Formula & Space group & Case & Method & Remark & Result \\
\hline
zinc-blende GaP & - & Si$_{Ga}$–Te$_{P}$ pair, defect charge 0, point group C3v & r2SCAN & - & Si–P separation averaged over 3 neighbours of the defect's silicon atom (64-site supercell, single-k-point sampling) 2.298 Å; total spin magnetic moment 0 μ_B \\
non-crystalline Ga-Zn oxide of metal composition Ga:Zn = 2:1 & - & O atom (bonded to 2 Ga and 1 Zn; 3.68 Å from the defect) at an O vacancy (charge +2; the missing O was bonded to 2 Ga and 1 Zn; nearest metals Ga at 1.9 Å, Ga at 2.2 Å, Zn at 2.5 Å, Ga at 3.4 Å and Ga at 3.5 Å) & LAK on r²SCAN geometries & such values missed their lab check; a learned potential made the glass & ¹⁷O NMR quadrupolar coupling parameter C_Q 4.32 MHz \\
S on the Si sublattice at the Σ3 (112)[1$\bar{1}$0] symmetric tilt GB of CaF2-type CoSi$_{2}$ & - & one segregated atom for every 1.04 nm² of boundary & PBEsol & not checked against measurements; the fracture surfaces are metastable & free-surface minus interface segregation energy per solute atom (Rice-Wang, negative = embrittling), with the most stable site on either fracture surface -1.89 eV \\
a-In–Ga–Zn–O with cation ratio In:Ga:Zn = 10:1:1 & - & Ga atom (bonded to 4 O; to 5 O without the defect; 3.81 Å from the defect) at interstitial H (charge -1; as a hydroxyl; nearest metals In at 2.5 Å, In at 2.6 Å, In at 2.7 Å, In at 2.7 Å and In at 3.0 Å) & r2SCAN & such values missed their lab check; a learned potential made the glass; it may ionize in a larger cell; metals trap two of the electrons, and in HSE06 such forms are almost never as stable as charge +1; includes a lasting rearrangement of the glass & ⁷¹Ga quadrupolar coupling constant C_Q 26.3 MHz; quadrupole asymmetry parameter η 0.66 \\
phosphorus at the Σ19 (331)[1$\bar{1}$0] symmetric tilt grain boundary in fcc copper & - & on Cu sites, solute coverage 0.9 atoms/nm² & LAK + Landauer transport & the same calculation in r2SCAN missed its lab check on pure metals' clean boundaries; may not be converged & added area-specific resistance vs. the undoped boundary 0.047 fΩ m²; AR 0.311 fΩ m²; R̄ 26.4 %; specific Landauer conductance (per unit area) 0.8483 ×10¹⁵ S/m² \\
polar orthorhombic (Pca21) Hf0.5Zr0.5O2 with Gd on 6.25% of the cation sites, Ti on 3.12% of the cation sites and compensating vacancies on 1.56% of the O sites & - & stress-free, one quasi-random Zr15Hf14Gd2TiO63 cell, single domain, axis 1 the long one and 3 along the polarization as counted from fluorite & r2SCAN & not checked against measurements; functionals disagree widely & piezoelectric coefficient e$_{33}$ -1.29 C m⁻² \\
alpha-Al$_{2}$O$_{3}$ & - & Ga$_{Al}$–Mg$_{Al}$ pair, charge +1, spin 1, about C1 symmetry, nucleus: O with 3 Al at 1.86 to 2.04 Å, 6.17 Å from the atom with the most spin & HSE06 & - & integrated p spin density inside the atomic PAW sphere 0.551 electrons \\
TaN & P$\bar{6}$m2, no. 187 & vacancy-assisted Ir migration, substituting for Ta, as a complex with a vacant Ta site & r2SCAN & not checked against measurements; may not be converged with the cell's size & binding energy of the solute–vacancy pair (positive values mean binding) 1.86 eV \\
adsorbed O atom on PF$_{3}$-precovered Ru(0001), PF$_{3}$ precoverage 2.9 × 10¹⁴ cm⁻² & - & surface cell area 1.02 nm² & rev-vdW-DF2 & - & total net Bader charge summed over the adsorbate atoms -0.86 e; work function change upon adsorption, ΔΦ 0.01 eV; highest harmonic vibrational frequency of the adsorbate 474 cm⁻¹ \\
H loss from SiH$_{3}$Cl* to give SiH$_{2}$Cl* and H* on the Si-terminated (112) facet of tetragonal-phase MoSi$_{2}$ already carrying 6.5 Br adatoms per nm² & - & surface cell area 1.24 nm² & harmonic transition-state theory on optB88-vdW//rev-vdW-DF2 & the same calculation in rev-vdW-DF2 missed its lab check on clean surfaces' barriers; the surface itself rearranges; the layer has a lower arrangement that the search missed; the barrier may be too high, as the path starts above the reactants' lowest state; the layer rearranges into a higher form than its reference, and a lower one may exist & log10(k$_{f}$/s⁻¹) at 200 °C 0.2; log10(k$_{f}$/s⁻¹) at 300 °C 2.2; log10(k$_{f}$/s⁻¹) at 400 °C 3.6 \\
a-In–Ga–Zn–O with cation ratio In:Ga:Zn = 4:2:3 & - & O atom (bonded to 3 In; 3.11 Å from the defect) at an O vacancy with one H 2.7 Å away (charge -1; as H on metal; the missing O was bonded to 1 In, 1 Ga and 1 Zn; the metals nearest to the vacant site are Zn at 1.8 Å, In at 1.8 Å, In at 2.8 Å, In at 2.9 Å and Ga at 3.1 Å) & r2SCAN & not checked against measurements; a learned potential made the glass; metals trap two of the electrons, and in HSE06 such forms are almost never as stable as charge +1; without the cell's charged background, about 0.2 eV higher per unit of positive charge; with the core hole its sign may differ & initial-state chemical shift of the O 1s binding energy from its mean in the defect-free film -0.33 eV; initial-state O 1s core-level binding energy shift relative to the same atom in the defect-free structure -0.15 eV \\
H$_{3}$O⁺-assisted Si–O bond cleavage by H$_{3}$PO$_{4}$ in the low-k organosilicate cluster model Si(CH$_{3}$)$_{3}$-OSiH$_{3}$ in aqueous solution & - & 3 extra explicit H2O, [preassociated etchant] = 1 M, direct route, no adduct & PBE0-D3(BJ)/SMD//B3LYP-D4 & this method missed its lab check & relative free energy of the product complex (PC) at 25 °C, with the sum of the isolated reactants set to zero 21.5 kJ/mol \\
zinc-blende AlAs & F$\bar{4}$3m, no. 216 & Si$_{Al}$–H$_{i}$ pair, charge 0, atom: As with 3 Al at 2.46 Å and 1 Si at 2.84 Å, 2.8 Å from the defect & PBEsol ΔSCF on r²SCAN geometries & such values missed their lab check; one k-point can split like atoms by about 0.3 eV & As 3d XPS chemical shift relative to the defect-free host -0.34 eV \\
amorphous InGaZnO$_{4}$ surface model (OH coverage = 6.9 nm⁻²) & - & band of the Si-Cl stretch of Cl bonded to Si (the lower in wavenumber of 2 such; one mode per cell) at the reacting site after the step O-Si(SiCl3)Cl2* + H2O → O-Si(SiCl3)Cl(OH)* + HCl (earlier: Si2Cl6 binds at O-H and loses Cl as HCl; SiCl3 = trichlorosilyl), cell area 1.2 nm² & PBEsol & not checked against measurements; one small patch, and a learned potential made the glass; another conformer than in r2SCAN+rVV10; the product may have lower forms; rough, from few k-points & total in-plane IR intensity per cell (both components added) 84 km/mol \\
diamond-cubic Ge (Fd-3m) with 3.12% of its atoms replaced by Be (1.4×10²¹ cm⁻³) & - & neutral dopants in a periodic supercell, undoped r2SCAN lattice parameters, without SOC, CBM taken at L & HSE06 on r²SCAN geometries & not checked against measurements & doped-to-undoped band velocity ratio at the Fermi surface, corrected for supercell band folding 1.01; spectral weight of the unfolded band at the Fermi surface 90 %; Be band character at E$_{F}$ 2.7 %; contribution of the replaced host atom to the band at the Fermi surface before doping 3.1 % \\
beta-Ga2O3 & C2/m & vacancy of Ga next to interstitial H, on the Ga site with 4 O neighbours at a mean 1.84 Å, net spin 1 μB at charge -1 and 0 μB at charge -2, in a metastable form at charge -1 & r2SCAN & such energies were too low in their lab check & classical (Franck-Condon) emission energy for radiative electron capture at charge -1 1.20 eV \\
interstitial Bi in amorphous TiB$_{2}$ & - & relaxation started from the biggest holes in the network, averaged over sites & PBEsol on r²SCAN geometries & the same calculation in r2SCAN missed its lab check; a learned potential made the glass; the glass settled further at some sites; an estimate, as the glass settled further at some sites; single hops understate the barrier to diffusion & solution energy at the transition state of the lowest-barrier hop (bulk Bi reference) 7.39 eV \\
β-Si$_{3}$N$_{4}$ & - & B$_{Si}$–C$_{Si}$ pair, total magnetic moment 1 μB for q = -2 and 0 μB for q = -3 & r2SCAN & the pair isn't bound at some charges; one vibration describes it poorly; such values missed their lab check & Huang–Rhys factor for lattice relaxation after the charge-state change -3 → -2, evaluated in charge state -2 31; ħΩ (charge -2, -2/-3 configuration coordinate) 79 meV; Huang–Rhys factor for lattice relaxation after the charge-state change -2 → -3, evaluated in charge state -3 19; ħΩ (charge -3, -2/-3 configuration coordinate) 90 meV; luminescence band width at 0 K for capture of a hole by the defect with charge -3 0.61 eV \\
monoclinic HfO$_{2}$ & P2$_{1}$/c, no. 14 & Nb$_{Hf}$–Vac$_{O}$ pair, charge +2, spin 1/2, on the O site with 3 Hf at a mean 2.08 Å, about C1 symmetry, nucleus: O with 3 Hf at 2.17 to 2.24 Å and 1 Nb at 2.18 Å, 2.18 Å from the atom with the most spin & PBEsol on HSE06 geometries & - & ¹⁷O hyperfine coupling (A$_{xx}$ + A$_{yy}$ + A$_{zz}$)/3 -6.20 MHz; A$_{dip}$(¹⁷O) (A∥ = A$_{iso}$ + 2A_dip) -2.13 MHz; ¹⁷O quadrupole coupling constant 0.66 MHz; N↑ − N↓ in the atom's Voronoi cell 0.017 electrons \\
the reaction (CH3)2NNH2* → CH3N(CH2)NH2* + H* on Rh(111) precovered with 1.9 (MeCp) per nm² & - & 1.57 nm² cell & optB88-vdW//rev-vdW-DF2 & the same calculation in rev-vdW-DF2 missed its lab check on clean surfaces' barriers; any barrier to entering the layer is left out & E$_{TS}$ relative to the gas-phase reactant -0.54 eV \\
CH$_{3}$ adsorbed on the Al-terminated Al$_{3}$Ta(110) surface pre-covered by 5.7 I nm⁻² & - & surface cell area 1.4 nm² & r²SCAN+rVV10//rev-vdW-DF2 & the same calculation in rev-vdW-DF2 missed its lab check on clean surfaces; the layer rearranges into a higher form than its reference, and a lower one may exist & E$_{ad}$ (negative = bound) -1.40 eV; adsorption energy difference from the bare surface (positive if weaker) 0.53 eV \\
adsorbed RuCl4 on Al/Ru-terminated RuAl(110) & - & - & rev-vdW-DF2 & this method missed its lab check & E$_{ad}$ (negative = bound) -5.91 eV; E$_{form}$ (ref. Ru(s), HCl(g), H$_{2}$(g)) -3.99 eV \\
non-crystalline In-Ga oxide of metal composition In:Ga = 1:1 & - & O atom (neighbours Ga at 1.90 Å (which has 4 O), Ga at 1.96 Å (4 O), In at 2.13 Å (5 O)), pristine structure from quench run 8, 1 eV line broadening, absolute energy scale set by the measured peak of ZnO & r²SCAN with a full core hole & such values missed their lab check; a learned potential made the glass & O K-edge absorption threshold (taken at a cross-section of 0.25 Mb) 532.14 eV; centroid energy of the O K-edge absorption spectrum between 528 and 548 eV 538.42 eV; oxygen K-edge absorption peak energy (1st of 2 peaks) 534.2 eV; energy position of oxygen K-edge XANES peak 2 of 2 538.0 eV \\
non-crystalline Ga-Zn oxide of metal composition Ga:Zn = 5:1 & - & O atom (bonded to 2 Ga and 1 Zn at 1.84 to 2.03 Å), non-defective cell, melt-quench realization 7 & LAK on r²SCAN geometries & such values missed their lab check; a learned potential made the glass & ¹⁷O NMR quadrupolar coupling parameter C_Q -5.22 MHz \\
RuTi & Pm$\bar{3}$m, no. 221 & vacancy-assisted Ta migration, from substitutional Ta on the Ru sublattice plus an Ru vacancy, the most stable pair having Ta on an Ti site & optB86b-vdW on r²SCAN geometries & not checked against measurements; an upper bound; activation energies built on it missed their lab check & activation energy for migration in three dimensions 3.57 eV; E$_{saddle}$,max (solute hops) − E$_{min}$ (solute–vacancy pair) 1.86 eV \\
SiO$_{2}$(101) (α-cristobalite, 4.9 single silanols/nm²) & - & reaction O-SiH2(NHtBu)* + iPrOH → O-SiH2(OiPr)* + tBuNH2 (co-reactant's ligand exchange; following O-H* + SiH2(NHtBu)2 → O-SiH2(NHtBu)* + tBuNH2; the grafted Si is bonded to one O of the surface), 1.63 nm² supercell & r²SCAN+rVV10 & - & vacuum-referenced highest occupied level of the reacted slab once any volatile product has desorbed -7.45 eV; lowest unoccupied orbital energy of the slab on the vacuum scale after the step, once any gaseous product has left -0.99 eV; post-step minus pre-step surface dipole moment per cell (outward positive, any released gas excluded) 0.17 e Å \\
wurtzite GaN co-doped with Li (8.33% of cation sites) and P (8.33% of cation sites) & - & σ = 0, Ga$_{40}$Li$_{4}$P$_{4}$N$_{48}$ SQS (one configuration), homogeneous P reversal, wurtzite → h-BN-like → inverted wurtzite & HSE06 on r²SCAN+rVV10 geometries & - & calculated energy gap (at the transition state) 2.3 eV \\
additional S atom in a-Ti$_{42}$Si$_{8}$N$_{50}$ & - & averaged over cells, most stable site half occupied in equilibrium with ideal triplet S$_{2}$ gas & PBEsol on rescaled r²SCAN geometries & not checked against measurements; the glass itself settled at a site, which makes this unsure; a most stable site has a host atom moved to another place, and a lower one may have been missed; a cell of the glass isn't fully settled; a site's energy may be too low, if the glass itself settled; a learned potential made the glass & log₁₀(p/bar) of the gas at 25 °C -92.0; log₁₀(p/bar) of the gas at 100 °C -71.5; log₁₀(p/bar) of the gas at 400 °C -35.4 \\
the reaction SiH4* → SiH3* + H* on Ru/Si-terminated CsCl-type RuSi(110) precovered with 14.4 Si per nm² & - & 0.97 nm² cell & RPBE//rev-vdW-DF2 & the surface itself rearranges & forward barrier E$_{a}$,fwd, referenced to the adsorbed reactant 1.02 eV; E$_{a}$ of the reverse step, with the products adsorbed apart as the reference 1.52 eV; E$_{TS}$ relative to the gas-phase reactant 1.11 eV \\
non-crystalline Ga-Zn oxide of metal composition Ga:Zn = 1:5 & - & Zn atom (neighbours O at 1.87, 2.00 and 2.31 Å; H at 1.54 Å; nearest metal Ga at 2.82 Å; 1.54 Å from the defect) at interstitial H (charge -1; as H on metal; nearest metals Zn at 1.5 Å, Zn at 2.0 Å, Zn at 2.7 Å, Zn at 2.8 Å and Zn at 3.0 Å) & r2SCAN & such values missed their lab check; a learned potential made the glass; usually not the lowest form at this charge; the sign means little, as η is near 1 & ⁶⁷Zn quadrupole coupling constant (C_Q) 40.7 MHz; quadrupole asymmetry parameter η 0.96 \\
ionization equilibrium [Mn(HSO$_{4}$)(H$_{2}$O)$_{5}$]⁺ ⇌ H⁺ + [Mn(SO$_{4}$)(H$_{2}$O)$_{5}$] in aqueous media & - & ligand, in any protonation state: sulfate & r²SCAN-D4/SMD//B3LYP-D4 with no outer waters and a literature proton hydration energy & the same calculation in ωB97M-V/SMD missed its lab check; the method's mean absolute error on like measurements is 4.0 log units & acid dissociation constant (pKa) at 25 °C -1.6 \\
AlN(10-10), with one NH2 on each top Al and one H on each top N & - & Si atom (in Cl3Si; bonded to 3 Cl, and to 2 N of the surface) of the adsorbed product of the step N-H* + SiCl4 → N-SiCl3* + HCl, coverage 1.08 per nm² & PBEsol ΔSCF on r²SCAN+rVV10 geometries & not checked against measurements; the product may have lower forms & XPS chemical shift of Si 2p3/2 vs. Si bonded to 4 Cl in SiCl$_{4}$(g) -3.83 eV \\